First-principles data

PBE+U predicts that CrMoO$_6$ (space group Pm) (remark: doubtful: it includes the strain energy of another functional's geometry) has an energy of mixing from CrO3 and MoO3 in the Ama2 structure of 8.501 meV/atom. PBE gives the (111) L12 TiCo$_3$ surface (4.1 Å film) (remark: doubtful: it includes the strain energy of another functional's geometry) a surface energy of 2.70 J/m2. Experimentally, TaN (phase not stated) has a work function of 4.3 eV (film, approximate, gate metal). PBEsol gives the (10-10) surface of TaN (space group P63/mmc) (5.0 Å film) a work function of 4.51 eV. PET-OMAD-S (machine-learned potential) gives Hg$_2$MgSeTe$_2$ (space group I$\bar{4}$m2) a volume of 32.2 Å³/atom. mBJ predicts that a neutral missing Te atom (VTe) (site 4 of 6) in Cd$_2$ZnTe$_3$ (space group P3m1) (36-atom cell) has a calculated widest gap near the Fermi level of 1.604 eV and a calculated gap between filled and empty levels of 1.604 eV. LDA predicts that the (110) chalcopyrite CuGaSe$_2$ surface (space group I$\bar{4}$2d) (4.0 Å film) has an ionization potential of 5.70 eV. LDA gives a Fe-on-Mo substitution (FeMo) in TaMo (space group Cmmm) (25% Fe) a density of states within about 0.4 eV of the Fermi level of 0.804 states/eV per atom, a spin polarisation near the Fermi level of 9.80 %, a net spin moment of the cell of 0.582 μB and a largest spin moment on one atom of 0.835 μB. PET-OMat-S (machine-learned potential) gives a P-on-S substitution (PS) in ordered HfS$_{0.5}$Se$_{0.5}$Te (space group P3m1) (1 in 4) (remark: doubtful: it includes the strain energy of another functional's geometry) a substitution energy of 1.61 eV. PBEsol predicts that a Sb-on-Si substitution (SbSi) (site 2 of 2) in ordered Ge$_{0.25}$Si$_{0.75}$O$_2$ (space group C2) (1 in 6) has a net spin moment of the cell of 1 μB and a largest spin moment on one atom of 0.212 μB. Experiment gives TiO2 (brookite, Pbca) a mean surface energy of 1 J/m² (calorimetry). LDA gives the (010) surface of brookite TiO2 (space group Pbca) (9.3 Å film) (remark: doubtful: it includes the strain energy of another functional's geometry) a surface energy of 1.23 J/m2. PBE gives ordered Mg$_{0.8}$Zn$_{0.1}$Cd$_{0.1}$O (space group R$\bar{3}$m) a density of 4.401 g/cm³, a mean distance to the nearest neighbour of 2.141 Å, a lattice constant a of 3.044 Å, a lattice constant c of 75.06 Å, a mean distance from Zn to its 6 nearest neighbours of 2.172 Å and a mean distance from Cd to its 6 nearest neighbours of 2.349 Å. PBEsol predicts that MnCo$_3$Si$_4$ (space group R3) has a volume of 10.8 Å³/atom.